{"formula": "Cr2TaO6", "sg": "P-31m", "xc": "r²SCAN+U", "abs. cross section per particle volume (small sphere in water, 400–700 nm) [μm²/μm³]": 3.9, "abs. cross section per particle volume (small sphere in water, 700–1350 nm) [μm²/μm³]": 5.8}
{"formula": "BaAu2Zn3", "sg": "P6/mmm", "xc": "r2SCAN meta-GGA", "abs. cross section per particle volume (small sphere in water, 400–700 nm) [μm²/μm³]": 22, "abs. cross section per particle volume (small sphere in water, 700–1350 nm) [μm²/μm³]": 3.2}
{"formula": "La3Pd3Ga8", "sg": "Immm", "xc": "r2SCAN meta-GGA", "abs. cross section per particle volume (small sphere in water, 400–700 nm) [μm²/μm³]": 12, "abs. cross section per particle volume (small sphere in water, 700–1350 nm) [μm²/μm³]": 3.4}
{"formula": "PdCuGa4", "sg": "I4/mcm, No. 140", "xc": "r2SCAN meta-GGA", "abs. cross section per particle volume (small sphere in water, 400–700 nm) [μm²/μm³]": 14, "abs. cross section per particle volume (small sphere in water, 700–1350 nm) [μm²/μm³]": 2.5}
{"formula": "Eu3Rh8B6", "sg": "Fmmm, No. 69", "xc": "r2SCAN meta-GGA", "abs. cross section per particle volume (small sphere in water, 400–700 nm) [μm²/μm³]": 16, "abs. cross section per particle volume (small sphere in water, 700–1350 nm) [μm²/μm³]": 5.4}
{"formula": "Sr2SnBi4", "sg": "I4/mmm, No. 139", "xc": "r²SCAN+rVV10", "abs. cross section per particle volume (small sphere in water, 400–700 nm) [μm²/μm³]": 24, "abs. cross section per particle volume (small sphere in water, 700–1350 nm) [μm²/μm³]": 3.0}
{"formula": "BaPdInSn2", "sg": "I4mm, No. 107", "xc": "r2SCAN meta-GGA", "abs. cross section per particle volume (small sphere in water, 400–700 nm) [μm²/μm³]": 20, "abs. cross section per particle volume (small sphere in water, 700–1350 nm) [μm²/μm³]": 5.3}
{"formula": "FeNi3P2", "sg": "Ibam, No. 72", "xc": "r2SCAN meta-GGA", "abs. cross section per particle volume (small sphere in water, 400–700 nm) [μm²/μm³]": 16, "abs. cross section per particle volume (small sphere in water, 700–1350 nm) [μm²/μm³]": 4.6}
{"formula": "Ti2NbGa", "sg": "P4/mmm, No. 123", "xc": "r2SCAN meta-GGA", "abs. cross section per particle volume (small sphere in water, 400–700 nm) [μm²/μm³]": 12, "abs. cross section per particle volume (small sphere in water, 700–1350 nm) [μm²/μm³]": 4.0}
{"formula": "Mo2Rh3Pt3", "sg": "Pm, No. 6", "xc": "r2SCAN meta-GGA", "abs. cross section per particle volume (small sphere in water, 400–700 nm) [μm²/μm³]": 6.1, "abs. cross section per particle volume (small sphere in water, 700–1350 nm) [μm²/μm³]": 2.8}
{"formula": "La3InTe2", "sg": "Immm, No. 71", "xc": "r²SCAN+rVV10", "abs. cross section per particle volume (small sphere in water, 400–700 nm) [μm²/μm³]": 20, "abs. cross section per particle volume (small sphere in water, 700–1350 nm) [μm²/μm³]": 9.4}
{"formula": "V2CSb", "sg": "P63/mmc", "xc": "r2SCAN meta-GGA", "abs. cross section per particle volume (small sphere in water, 400–700 nm) [μm²/μm³]": 16, "abs. cross section per particle volume (small sphere in water, 700–1350 nm) [μm²/μm³]": 4.3}
{"formula": "Ta2Cr3B4", "sg": "P21/c", "xc": "r2SCAN meta-GGA", "abs. cross section per particle volume (small sphere in water, 400–700 nm) [μm²/μm³]": 13, "abs. cross section per particle volume (small sphere in water, 700–1350 nm) [μm²/μm³]": 4.9}
{"formula": "NbRh5Ga4", "sg": "P4/mmm, No. 123", "xc": "r2SCAN meta-GGA", "abs. cross section per particle volume (small sphere in water, 400–700 nm) [μm²/μm³]": 14, "abs. cross section per particle volume (small sphere in water, 700–1350 nm) [μm²/μm³]": 4.9}
{"formula": "Pt6AlGe", "sg": "P4/mmm, No. 123", "xc": "r2SCAN meta-GGA", "abs. cross section per particle volume (small sphere in water, 400–700 nm) [μm²/μm³]": 8.2, "abs. cross section per particle volume (small sphere in water, 700–1350 nm) [μm²/μm³]": 2.1}
{"formula": "Sr2NiCuGa2", "sg": "Ibam, No. 72", "xc": "r2SCAN meta-GGA", "abs. cross section per particle volume (small sphere in water, 400–700 nm) [μm²/μm³]": 29, "abs. cross section per particle volume (small sphere in water, 700–1350 nm) [μm²/μm³]": 7.0}
{"formula": "Ca2PtGaO6", "sg": "P2_1/c, No. 14", "xc": "r2SCAN meta-GGA", "abs. cross section per particle volume (small sphere in water, 400–700 nm) [μm²/μm³]": 3.8, "abs. cross section per particle volume (small sphere in water, 700–1350 nm) [μm²/μm³]": 3.9}
{"formula": "Hf5Ni2Ir", "sg": "I4/mcm, No. 140", "xc": "r2SCAN meta-GGA", "abs. cross section per particle volume (small sphere in water, 400–700 nm) [μm²/μm³]": 14, "abs. cross section per particle volume (small sphere in water, 700–1350 nm) [μm²/μm³]": 4.4}
{"formula": "Fe5Co2", "sg": "I4/mmm, No. 139", "xc": "r2SCAN meta-GGA", "abs. cross section per particle volume (small sphere in water, 400–700 nm) [μm²/μm³]": 14, "abs. cross section per particle volume (small sphere in water, 700–1350 nm) [μm²/μm³]": 5.9}
{"formula": "Sc2InGa", "sg": "P4/mmm, No. 123", "xc": "r2SCAN meta-GGA", "abs. cross section per particle volume (small sphere in water, 400–700 nm) [μm²/μm³]": 14, "abs. cross section per particle volume (small sphere in water, 700–1350 nm) [μm²/μm³]": 7.1}
{"formula": "Sc4PS3", "sg": "Pm-3m, No. 221", "xc": "r2SCAN meta-GGA", "abs. cross section per particle volume (small sphere in water, 400–700 nm) [μm²/μm³]": 29, "abs. cross section per particle volume (small sphere in water, 700–1350 nm) [μm²/μm³]": 15}
{"formula": "Y3Mg3Pd2Au", "sg": "P-62m, No. 189", "xc": "r2SCAN meta-GGA", "abs. cross section per particle volume (small sphere in water, 400–700 nm) [μm²/μm³]": 24, "abs. cross section per particle volume (small sphere in water, 700–1350 nm) [μm²/μm³]": 5.7}
{"formula": "HfPtAg", "sg": "P4/nmm, No. 129", "xc": "r2SCAN meta-GGA", "abs. cross section per particle volume (small sphere in water, 400–700 nm) [μm²/μm³]": 10, "abs. cross section per particle volume (small sphere in water, 700–1350 nm) [μm²/μm³]": 7.4}
{"formula": "SrPd3Zn9", "sg": "C2/m, No. 12", "xc": "r2SCAN meta-GGA", "abs. cross section per particle volume (small sphere in water, 400–700 nm) [μm²/μm³]": 22, "abs. cross section per particle volume (small sphere in water, 700–1350 nm) [μm²/μm³]": 2.7}